Task: estimate the LAK ΔSCF on r2SCAN geometries result for an O atom (bonded to 1 Ti at 2.08 Å and 3 Hf at 2.19 to 2.25 Å; 2.8 Å from the defect's centre; 2.1 Å into the monoclinic HfO2(010) from the electrode's outer plane) at an O vacancy (2.0 Å into the monoclinic HfO2(010) from the electrode's outer plane) in a stack of m-HfO2(010) with TiN(001) top and bottom electrodes and 3.7 additional O atoms per nm² (remark: atoms' shifts narrowly missed their lab check; one small model of the interface; includes a wider rearrangement of the stack; atoms move off their sites; the defect has rebonded away from its first site; the shift's zero is unsure by a few tenths of an eV).
Answer: O 1s CLS vs. the average BE 3–5.5 Å from the metal in defect-free m-HfO2(010) -0.15 eV